wurtzite GaN in P6$_3$mc, #186, B$_\text{Ga}$-V$_\text{Ga}$ associate, charge -1, spin 1, about C1 symmetry, nucleus: Ga with 4 N at 1.92 to 1.96 Å, 5.26 Å from the atom with the most spin | DD-PBE0 on HSE06 geometries | ⁶⁹Ga quadrupolar coupling constant C$_Q$ 12.2 MHz | spin-up minus spin-down electron count in the atom's Voronoi cell -0.005 electrons